Ba2RhNi in R3m, (11-20) surface, 6.4 Å film; PBEsol; surface energy γ 0.72 J m-2
K2VBr6 in Fm-3m; LDA; near-Fermi-level density of states (DOS, window half-width ≈ 0.4 eV) 0.449 states/eV per atom; spin polarization around the Fermi energy 93.64 %; largest single-site spin moment (m_max) 1.029 Bohr magnetons
TiMo7 in P4/mmm, No. 123, vanadium at the molybdenum position (site 2 of 4), 1/28 substitution; HSE06; near-Fermi-level density of states (DOS, window half-width ≈ 0.4 eV) 0.432 states/eV per atom
Ta4InC2P in P-6m2, No. 187, hafnium at the tantalum position (Hf(Ta)) (site 1 of 2), 1/16 substitution; r2SCAN; near-Fermi-level density of states (DOS, window half-width ≈ 0.4 eV) 0.355 states/eV per atom
Ag2SO3 (silver sulfite) in P21/c, No. 14, (001) face, 9.4 Å thick film; HSE12; theoretical lowest direct bandgap 4.764 eV; vs lab value: bulk Ag2SO3 (P21/c): optical gap 3.31 eV (powder, UV-vis diffuse reflectance)
Ti3AgTe6 in R-3, (10-10) surface, 7.6 Å film; GAM; electron work function 4.65 eV
MgAlGaSnAs4 in I-4; PBEsol; conduction-band effective mass 0.06 m₀
Sr2Pd5Au5 in Pmmm, No. 47; SCAN+rVV10; near-Fermi-level density of states (DOS, window half-width ≈ 0.4 eV) 0.469 states/eV per atom